AlAgCsF6 (space group Pnma) by r2SCAN => elastic modulus c44 5.3 GPa, elastic modulus c55 17.6 GPa, elastic modulus c66 6.3 GPa
MgCsAsO4 (space group R-3) by r2SCAN => number of electrons in occupied 5p states per Cs atom 5.9, occupied Cs 5p band center relative to the valence band maximum -6.18 eV, number of electrons in occupied 4s states per As atom 0.5, occupied As 4s band center relative to the valence band maximum -7.87 eV, number of electrons in occupied 4p states per As atom 1.2, occupied As 4p band center relative to the valence band maximum -4.14 eV
ZrTa5Nb4 (space group P4/mmm) by r2SCAN => minimum tantalum–niobium bond distance d_min 2.81 Å, minimum zirconium–tantalum bond distance d_min 3.04 Å
In2ScSr (space group P4/mmm) by r2SCAN => main component Vzz of the EFG tensor at Sc -1.05 ×10²¹ V/m², (Vxx − Vyy)/Vzz at the Sc site 0.00, size of the Sc NMR quadrupolar coupling CQ 5.57 MHz, highest nuclear quadrupole resonance frequency of scandium 1.19 MHz, main component Vzz of the EFG tensor at Sr -1.47 ×10²¹ V/m², (Vxx − Vyy)/Vzz at the Sr site 0.00
CdSr3Li (space group Cmcm) by r2SCAN => mean Bader atomic volume of lithium 5.2 Å³, mean Bader atomic volume of strontium 32.4 Å³, mean Bader atomic volume of cadmium 83.0 Å³
ZrHfO (space group P3m1) by r2SCAN (remark: metallic, and in good metals electrons carry most of the heat) => carrier thermal conductivity at room temperature according to the Wiedemann–Franz law 31 W m⁻¹ K⁻¹, bulk modulus divided by modulus of rigidity 1.72, longitudinal sound velocity 5.63 km/s, transverse sound velocity 3.22 km/s, average elastic wave velocity vm 3.58 km/s, Debye temperature θD 425 K, κL,min 1.1 W m⁻¹ K⁻¹
K2NiFeC6N6 (space group Fm-3m) by r2SCAN => minimum carbon–nitrogen bond distance d_min 1.17 Å, minimum iron–carbon bond distance d_min 1.87 Å, minimum nickel–nitrogen bond distance d_min 2.04 Å, minimum potassium–nitrogen bond distance d_min 3.63 Å
GaAu5Pd4 (space group C2/m) by r2SCAN (remark: metallic, and in good metals electrons carry most of the heat) => bulk modulus divided by modulus of rigidity 4.05, longitudinal sound velocity 3.74 km/s, transverse sound velocity 1.61 km/s, average elastic wave velocity vm 1.82 km/s, Debye temperature θD 214 K, κL,min 0.61 W m⁻¹ K⁻¹
Ca4Pt2In5 (space group P2/m) by r2SCAN => N(EF) with SOC 0.48 per eV per atom
IrCuS2 (space group R-3m) by r2SCAN => number of electrons in occupied 3d states per Cu atom 9.7, occupied Cu 3d band center relative to the valence band maximum -1.96 eV, number of electrons in occupied 5d states per Ir atom 7.6, occupied Ir 5d band center relative to the valence band maximum -2.64 eV, number of electrons in occupied 3p states per S atom 4.5, occupied S 3p band center relative to the valence band maximum -4.36 eV
C14H16N2 (space group P21/c) by r2SCAN+rVV10 => CBM effective mass 3.90 m_0
TlAsS2 (space group P21/c) by r2SCAN+rVV10 => electron effective mass along a direction 6° from the reciprocal axis c* 0.28 m_0, electron effective mass along a direction 6° from [100] 1.3 m_0, electron effective mass along b 2.7 m_0